Simulation summary

Calculations on CaCN2 (R-3m) with HSE06 yield a calculated band-gap energy of 4.77 eV.

With r²SCAN, we obtain for SrNiAl₄ (Cmcm) a calculated band-gap energy of 0.00 eV.

With HSE06, we obtain for AgSbBr4 (C2/c) a calculated band-gap energy of 2.77 eV.

With HSE06, we obtain for AgZnInTe₃ (Cm) a calculated band-gap energy of 1.02 eV.

Calculations on Ag3MgF6 (P21/c) with HSE06 yield a calculated band-gap energy of 1.60 eV.

With r²SCAN, we obtain for CaPd₅Ge₂ (I4/mmm) a calculated band-gap energy of 0.00 eV.

With HSE06, we obtain for Tl₆Te₃S (P2₁/c) a calculated band-gap energy of 0.54 eV.

Calculations on ZrCuSn (Pnma) with r²SCAN yield a calculated band-gap energy of 0.00 eV.

With HSE06, we obtain for Ag₂GeSeS₂ (Cc) a calculated band-gap energy of 1.34 eV.

Calculations on LaRuGa2 (Cmcm) with r2SCAN+rVV10 yield a calculated band-gap energy of 0.00 eV.

Calculations on Zn₃Se₂S (Cc) with HSE06 yield a calculated band-gap energy of 2.68 eV.

With HSE06, we obtain for Bi₂Ge₃O₉ (P6₃/m) a calculated band-gap energy of 4.68 eV.

Calculations on LuAP (LuAP) with r2SCAN+rVV10 yield a calculated band-gap energy of 6.75 eV.

Calculations on NaCuTe (P4/nmm) with HSE06 yield a calculated band-gap energy of 1.75 eV.

Calculations on indium antimonate (Cmmm) with r2SCAN+rVV10 yield a calculated band-gap energy of 1.40 eV.

With HSE06, we obtain for NaCa₈Mn₁₅Sb₁₆ (Cm) a calculated band-gap energy of 0.00 eV.